First-principles data

## ZrNb8 in I4/mmm, no. 139
r2SCAN results
r2SCAN logarithmically averaged phonon energy ħω_log: 11.5 meV
clean-limit London penetration depth (r2SCAN): 54 nm
clean-limit coherence length (r2SCAN): 9 nm
spread of SC gap Δ(k) over the FS, r2SCAN: 20 %
electron–phonon coupling constant times mean square phonon energy in r2SCAN: 374 meV²